Computed values

layered alpha-lithium aluminium oxide, biaxially strained by +0.5% in the (112̄0) plane | LDA | lowest optical-branch frequency at the BZ center (negative for an imaginary mode): 254.2 cm-1 | one-third of the trace of the high-frequency dielectric tensor: 3.084 | static refractive index n(0) averaged over directions: 1.756; vs experiment: unstrained LiAlO2 (phase not stated): refractive index 1.6038 (at 589 nm, least principal value)
Ga4SbAs2P (P-42m) | mBJ | directionally averaged hole effective mass (harmonic mean): 0.181 m_0